Simulation summary

compound  symmetry  system  functional  result
ScAg4  I4/m  (110) surface plane, 13.8 Å film  r2SCAN meta-GGA  average nearest-neighbor distance 2.887 angstrom; slab thickness between the outermost nuclei 12.97 angstrom; shortest interatomic distance d_min 2.872 angstrom
BaPtP2  P2/m  neutral vacant P site, 32-atom cell, from the pure elements  r2SCAN meta-GGA  ΔEf 2.17 eV
Ag2Zn2TeO6  C2/m  -  r2SCAN meta-GGA  unit cell dimension a 5.334 angstrom; b 9.180 angstrom; lattice parameter c 6.297 angstrom
ZrMoGe  Pnma  (001) surface plane, 4.1 Å film  HSE06 hybrid DFT  N(E) within ~0.2 eV of EF 0.785 states/eV per atom
SrMgAl4  P6/mmm  (10-10) surface plane, 4.0 Å film  HSEsol  workfunction 4.42 eV
Ag2CdSiSe2Te2  C2  B substituting for Si, 1 in 4  r2SCAN+D3(BJ)  calculated largest energy gap near the Fermi level 0.803 eV; calculated gap between the highest occupied and lowest unoccupied levels 0.000 eV
Mg2GaSbN4  Pmc21  -  PET-OMAD-S+D3(BJ) (machine-learned potential)  compression modulus 136 GPa
LuSn2  Cmcm  (001) surface plane, 4.3 Å film  HSE12  N(E) within ~0.2 eV of EF 0.144 states/eV per atom